First-principles data

At the r²SCAN+rVV10 level, Ga6Se7 (P3m1, #156) shows an energy of formation of -0.6 eV/atom.
According to r²SCAN+rVV10, InHg2As2Se6 (P-42c, #112) has an energy of formation of -0.2 eV/atom.